compound  space group  system  method  calculated band gap [eV]
Ga4GeSb2Se  I-42m  -  hybrid DFT (HSE06)  0.6
C12H12N2O2  P-1, No. 2  under 3 GPa  HSE06+D3  0.8